Calculated properties

hexagonal Hf2GaN (space group P6_3/mmc, #194) by HSE (remark: without scattering by electrons; metallic, and in good metals electrons carry most of the heat; the lattice part leaves out scattering by electrons, so may be too high) -> κ_e at 300 K (Wiedemann–Franz, r2SCAN) 33.00 W/(m·K), κ_ph(300 K) along a from HSE06 Boltzmann transport calculations 16.43 W/(m·K), b-axis lattice thermal conductivity at 300 K (HSE06, phonon BTE) 16.43 W/(m·K), κ_L along c at 300 K (HSE06, phonon BTE) 10.44 W/(m·K), mean lattice contribution to the thermal conductivity at 300 K with all elements monoisotopic (Boltzmann equation, HSE06) 14.83 W/(m·K), HSE06 BTE lattice thermal conductivity κ_L in the best-conducting direction at 300 K 16.43 W/(m·K)
NiAs-type AlP (space group P63/mmc) by Boltzmann equation in the hybrid HSE06 (remark: without scattering by electrons; metallic, and in good metals electrons carry most of the heat; the lattice part leaves out scattering by electrons, so may be too high) -> κ_e at 300 K (Wiedemann–Franz, r2SCAN) 21.00 W/(m·K), ratio of largest to smallest principal lattice thermal conductivity at 300 K from the phonon Boltzmann equation at the HSE06 level 1.38, lowest principal lattice thermal conductivity (LTC) at 300 K from an HSE06 phonon BTE calculation 6.80 W/(m·K), κ_l,avg (HSE06, T = 300 K) 7.7 W/(m·K) [experimental value: AlP (zincblende, F-43m): thermal conductivity 90 W/(m K) (298 K)]